First-principles data

With MACE-MPA-0 (machine-learned potential), we obtain for ordered K<sub>0.5</sub>Li<sub>0.5</sub>TaS<sub>3</sub> [Cmmm, no. 65] an enthalpy of formation of -0.89 eV/atom.
Calculations on Al3CuS3Te2 [P-62m] with PET-OMAD-S (machine-learned potential) yield an enthalpy of formation of -0.40 eV/atom.
With PET-OMAD-S (machine-learned potential), we obtain for In<sub>3</sub>NPAs [P3m1, no. 156] an enthalpy of formation of 0.04 eV/atom.
Calculations on Au<sub>5</sub>CuSn<sub>6</sub> [P-3m1, no. 164] with GGA-PBE yield an enthalpy of formation of -0.17 eV/atom.
With SCAN, we obtain for K6ZnTe4 [P63mc] (remark: doubtful: it includes the strain energy of another functional's geometry) an enthalpy of formation of -1.10 eV/atom.
With PET-OMat-S+D3(BJ) (machine-learned potential), we obtain for KBaI<sub>3</sub> [R-3, no. 148] an enthalpy of formation of -1.92 eV/atom.
Calculations on CsRbHfCl<sub>6</sub> [F-43m, no. 216] with SevenNet-l3i5 (machine-learned potential) yield an enthalpy of formation of -2.05 eV/atom.
Calculations on Ge<sub>3</sub>C [Pmn2<sub>1</sub>, no. 31] with GGA-PBE (remark: doubtful: it includes the strain energy of another functional's geometry) yield an enthalpy of formation of 0.44 eV/atom.
With r²SCAN, we obtain for Mg<sub>3</sub>CuO<sub>4</sub> [Cm, no. 8] (remark: doubtful: it includes the strain energy of another functional's geometry) an enthalpy of formation of -2.38 eV/atom.
With LAK, we obtain for CdZn3Te4 [Cm] (remark: doubtful: it includes the strain energy of another functional's geometry) an enthalpy of formation of -0.56 eV/atom.
With SevenNet-l3i5 (machine-learned potential), we obtain for ordered Zr<sub>0.25</sub>Ti<sub>0.75</sub>N [R-3m, no. 166] an enthalpy of formation of -1.72 eV/atom.
With PBE+D3(BJ), we obtain for CdSe<sub>5</sub> [Pmn2<sub>1</sub>, no. 31] an enthalpy of formation of 0.06 eV/atom.